Computed values

α-quartz SiO2(10-10) with 7.6 vicinal silanols per 100 Å², etch step (*O)3Si(OH) + H2O(g) → (*O)2Si(OH)2 + *OH (H2O breaking the Si-O back bond, with a neighbouring group of the surface as the proton's relay), A_cell = 1.31 nm²; rev-vdW-DF2//r2SCAN+rVV10 (remark: not checked against measurements); adsorption energy E_ads before reaction (negative = exothermic): -0.61 eV; product energy minus the sum of the isolated reactant energies: 1.43 eV; net energy change from non-interacting reactants to product at the preferred site among those tested: -0.05 eV
(2×1)-reconstructed Ge(100) with SH/H-capped dimers (one of each per dimer), every SH on the same side of the row, etch step (*Ge)2(*GeH)Ge(SH) + HCl(g) → (*Ge)(*GeH)GeCl(SH) + *GeH (HCl breaking the Ge-Ge back bond), initial-state site: d(Ge–S) = 2.26 Å, d(Ge–Ge) = 2.45, 2.46, 2.50 Å, cell area 1.28 nm²; rev-vdW-DF2//r2SCAN+rVV10 (remark: not checked against measurements); E_ads before reaction (negative = bound): -0.28 eV; reaction energy with the separated reactants as the zero of energy: 0.38 eV; energy change of reaction from isolated reactants to product, best site found: 0.30 eV